Simulation summary

| Compound | Case | Method | Remark | Result |
|---|---|---|---|---|
| pristine a-InGaZnO$_{4}$ after substitution of S for 0.9 O/nm² | reaction O(surface) + H2S(g) → S(surface) + H2O(g), simulation cell with a 1.16 nm² cross-section parallel to the surface | HSE06//r2SCAN+rVV10 | not checked against measurements; one patch of a glass that a learned potential made | avg. reaction energy, zero to current coverage -1.49 eV |
| SiOCH, modeled as methylated amorphous SiO$_{2}$ with 2.8 Si-CH$_{3}$ and 1.4 OH per nm² | reaction Ru(chd)(CO)3 → Ru(chd)(CO)2* + CO (Ru(chd)(CO)3 = tricarbonyl(1,3-cyclohexadiene)ruthenium) at a full inhibitor layer of bis(dimethylamino)dimethylsilane (bound by SiMe2(NMe2)2 + H* → SiC4H12N* + C2H7N; 0.7 per nm²), surface cell area 1.45 nm², p = 10 Pa | transition-state theory on r2SCAN+rVV10 | not checked against measurements; a spectator ligand has slipped on or left its metal; from a constrained structure, not a true saddle; one patch of a glass that a learned potential made; the constraint may raise the top; the slab may have a lower form; the true top may be higher; with estimated vibrations | log10 of the site-normalised net rate (s⁻¹) at 150 °C, parallel reactions not considered -23.0; log10 of the site-normalised net rate (s⁻¹) at 250 °C, parallel reactions not considered -18.9; log10 of the site-normalised net rate (s⁻¹) at 350 °C, parallel reactions not considered -16.1 |